| formula | symmetry | functional | computed band gap [eV] |
|---|---|---|---|
| Al₄MgO₇ | R3̄, rhombohedral | DFT-HSE06 | 6.27 |